Simulation summary

* GaAl4As5 (space group Imm2), (100) surface, 8.0 Å film: HSE06@PBE computed smallest direct gap 1.780 eV
* rock salt NSc(110) slab (space group #225), 12.8 Å film: DFT (PBE) electron affinity 3.11 eV
* Pb3SSe2 (space group #71): r2SCAN meta-GGA lattice constant a 4.318 Å, lattice constant b 6.117 Å, lattice constant c 12.96 Å, density 7.873 g/cm³, mean distance to the nearest neighbour 3.029 Å, shortest distance between two atoms 2.998 Å
* ZrWC2, (11-20) film, about 9 Å thick (on the ordered crystal's own axes), with Mo for the outermost W: r2SCAN meta-GGA density of states within about 0.2 eV of the Fermi level 0.533 states/eV per atom
* Al4PAs2Sb (space group Cm), (010) surface, 6.1 Å film: HSE06 hybrid DFT (remark: doubtful: the step to a band edge, which was taken from another method's bands, may not hold here) computed band gap 0.76 eV
* ThTl3 (space group Pm-3m), (111) surface, 5.5 Å film: DFT (PBEsol) surface energy 0.89 J/m2
* ordered Mg0.5Zn0.5O(010) slab (space group #26), 5.6 Å film: optB86b-vdW electron affinity 3.53 eV
* zinc blende Si0.5Ge0.5(110) slab, 7.9 Å film, hydrogen-capped: r2SCAN meta-GGA electron affinity 3.24 eV